Calculated properties

When a (010) film of Au₄CuGa (~11 Å thick ({001} of the parent tetragonal lattice)) is calculated with SOGGA, the work function Φ is 4.95 eV.
When the (001) face of La₄OZn₂ (I4/mmm, #139) (thickness t = 14.6 Å) is calculated with HSE, the work function Φ is 2.13 eV.
When the (010) face of BiInSe₃ (Pnma, #62) (thickness t = 6.1 Å) is calculated with r²SCAN, the electron affinity χ is 3.94 eV.
We ran GGA-PBEsol on a neutral O vacancy (next to 1 Pb, 1 Ti and 1 Zr) in Pb₂ZrTiO₆ (lead zirconate titanate 50/50) (Cm, #8) (supercell size: 40 atoms) and found that its calculated energy gap between occupied and unoccupied states is 1.011 eV.
When AuCu₆Sn₅ (Pm, #6) is calculated with r²SCAN, the cell parameter a is 4.098 Å, the b is 5.047 Å and the cell length c is 10.68 Å.
When MgO₁₆W₄Zn₃ (C2, #5) is calculated with GGA-PBEsol, the mixing enthalpy with respect to P2/c ZnWO₄ and P2/c MgWO₄ is -0.311 meV per atom.
When Se at the Br position (next to 2 Lu) in a sheet of Br₂LuS₂Sc (site fraction 1/12) is calculated with SevenNet-0 (machine-learned potential), the energy of substitution is 1.86 eV.
We ran r²SCAN on the (11-20) surface of CaZnAsH (R-3m) (6.1 Å film) and found that its electron affinity χ is 3.11 eV.
When In₂MgO₆Zn₂ (Cm, #8) is calculated with MACE-MPA-0+D3(BJ) (machine-learned potential), the volume is 13.0 Å3/atom.
We ran HSE on Ga at the Si position in ScSi₄TiZr₄ (P4/m, #83) (site fraction 1/16) and found that its near-Fermi-level density of states (DOS, window half-width ≈ 0.4 eV) is 0.623 states/eV per atom.
We ran HSE on Au at the Pd position (site 2 of 4) in Al₂NbPd₉ (P4/mmm, #123) (site fraction 1/36) (remark: doubtful: it includes the strain energy of another functional's geometry) and found that its energy of substitution is 0.16 eV.
When Co₂Fe₆Mn₃Ni₄ (P1̄, #2) is calculated with r²SCAN, the near-Fermi-level density of states (DOS, window half-width ≈ 0.4 eV) is 0.790 states/eV per atom, the spin polarization around the Fermi energy is -55.45 % and the largest single-site spin moment (m_max) is 3.400 μ_B.